r2SCAN on r2SCAN+rVV10 geometries gives a Cl atom (in C2H6ClSi; bonded to Si; accepting 2 H bonds from O) of the adsorbed product of the step O-H* + SiMe3Cl → O-SiMe2Cl* + CH4 on SiO₂(101) (α-cristobalite, single SiOH: 4.9 nm⁻²) (surface coverage 0.61 nm⁻²) (remark: the product may have lower forms) an initial-state Bader charge of Cl (no core hole) of -0.76 e, a Q_Bader of Cl (final state, incl. core-hole charge) of 0.02 e and a change in adsorbate Bader electron population from the ground state to the core-hole state (overestimates electron transfer) of 0.10.